| Compound | Symmetry | Functional | Calculated minimum direct band gap [eV] |
|---|---|---|---|
| MoP4O12 | C2/c, no. 15 | HSE06 | 2.23 |